First-principles data

Calculations on SiBrI3 adsorbed on the Si-terminated Mo3Si(110) surface with rev-vdW-DF2 yield a change in zero-point energy upon adsorption of 0 eV, a q_ads (Bader) of -0.58 e, a ΔΦ upon adsorption (1 adsorbate per 1.35 nm²) of 0.30 eV and a maximum harmonic vibrational wavenumber of the adsorbate of 386 cm⁻¹.
Calculations on the gas-phase reaction CH3CH2OH + SiH(OSiH3)3 → H2 + Si(OSiH3)3(OCH2CH3) (second reactant: a molecular model of a hydride; surface modeled: silica) with r2SCAN-D4//ωB97X-D3(BJ) (remark: not checked against measurements) yield a Δ_rH(298 K) of -120.0 kJ mol⁻¹.
Calculations on O interstitial in amorphous Ga-Zn-O (Ga:Zn = 5:1) (charge 0, as a peroxide ion, with O bonded to Ga at 1.89 Å, and O bonded to Ga at 1.93 Å, Ga at 1.96 Å) with DFT (r2SCAN) (remark: a learned potential made the glass) yield a bond length d(O-O) of 1.473 Å, a highest local vibrational mode frequency of the defect (harmonic, frozen host) of 907 cm⁻¹ and an average net Bader charge on that O of -0.72 e.
Calculations on cation-codoped polar orthorhombic ZrO2 containing Ga (6.25% of cation sites) and Nb (6.25% of cation sites) (fully relaxed, one Zr28Ga2Nb2O64 special quasirandom structure (SQS), single-domain, x_1 along the long axis and x_3 along P, with P referenced to fluorite) with DFT (LDA) (remark: not checked against measurements) yield an elastic modulus C44 of 78 GPa, an elastic modulus C55 of 82 GPa and an elastic modulus C66 of 116 GPa.
Calculations on Al_Nb in tetragonal Nb4N3 (I4/mmm, tetragonal) (energetically preferred inequivalent site, rich-limit μ set by the bulk elements or by vacancies forming spontaneously, secondary compounds excluded) with PBEsol on r2SCAN geometries (remark: not checked against measurements) yield a solution energy of Al under Nb-rich conditions, relative to bulk Al of 0.95 eV and a solution energy of Al under N-rich conditions, relative to bulk Al of -1.09 eV.
Calculations on orthorhombic OsB2 (Pmmn) (r2SCAN structure, axes a < c < b) with PBEsol + Boltzmann transport with a constant mean free path (remark: the same calculation in r2SCAN missed its lab check; the mean Hall coefficient's sign depends on the scattering that is assumed) yield an ordinary R_H (B ∥ a, B → 0, 295 K) of -0.460 ×10⁻¹⁰ m³/C, an ordinary R_H at 295 K (H ∥ b, low-field limit, negative if electron-like) of -3.51 ×10⁻¹⁰ m³/C, a low-field ordinary Hall coefficient R_H at 295 K for B ∥ c of 2.18 ×10⁻¹⁰ m³/C and a 295 K ordinary Hall coeff. (low field, avg. over directions, − for electrons, + for holes) of -0.595 ×10⁻¹⁰ m³/C.
Calculations on a Zn atom (bonded to 5 O at 2.02 to 2.20 Å) in amorphous 4:2:3 indium-gallium-zinc oxide (pristine structure from quench run 1) with DFT (r2SCAN) (remark: such values missed their lab check; a learned potential made the glass) yield a ⁶⁷Zn NMR quadrupolar coupling parameter C_Q of 14.6 MHz and a η (EFG) of 0.52.
With HSE06 ΔSCF on r2SCAN geometries, we obtain for the N_O–Sb_Sn center in tetragonal rutile SnO2 (charge 0, atom: O with 1 Sb at 2.03 Å and 2 Sn at 2.10 to 2.11 Å, 2.0 Å from the defect) (remark: such values missed their lab check) an O 1s core-level shift relative to the perfect crystal of 0.32 eV.
Calculations on splitting of Al(C2H5)F* into AlF* + C2H5* on the mixed aluminum/nickel-terminated NiAl(110) surface with RPBE//rev-vdW-DF2 (remark: this method puts whole depositions too far uphill) yield a reaction energy relative to isolated adsorbed species, without coadsorbate interactions of 0.75 eV.
Calculations on gaseous HfF4(PMe3) with PBE0-D3(BJ) yield an electric dipole moment of 6.45 D, an E_HOMO of -7.85 eV, a calculated HOMO/LUMO gap, ΔE_H-L of 7.33 eV, a zero-point correction of 320.5 kJ mol⁻¹, a standard molar entropy S°_m(298 K) of 500 J/(mol K) and a strongest infrared absorption peak, harmonic wavenumber of 616 cm⁻¹.
Calculations on Ru_Ti substitutional defect in amorphous Ru50Ti50 (avg. over sites) with DFT (r2SCAN) (remark: a learned potential made the glass) yield an electrons lost by Ru according to Bader charge analysis of -0.64 e, a volume of the Bader basin of Ru of 17.3 Å3, a local magnetic moment of Ru of 0.0 Bohr magnetons and a nearest-neighbour distance from Ru of 2.44 Å.
With ωB97X-D3(BJ), we obtain for gaseous SiHI2⁺ (singlet, cation of: diiodosilyl radical) a charge on the Si atom from Hirshfeld population analysis (HPA) of 0.47 e, a charge on the H atom from Hirshfeld population analysis (HPA) of 0.02 e and a Hirshfeld charge q(I) per atom of 0.26 e.